First-principles data

an adatom of Zr on free-standing monolayer 2H-MoSe2 by rev-vdW-DF2 (remark: such values missed their lab check) -> (2+/1+) charge transition level above the VBM -0.11 eV, (2+/1+) charge transition level below the CBM 1.60 eV, (+2/+1) charge transition level relative to the vacuum level -5.64 eV